Computed values

Ba3Ir2O9 [R-3c] / r2SCAN / volume: 14.6 Å³ per atom
K2Ca3Br8 [C2/m] / HSE06 / theoretical band gap: 5.85 eV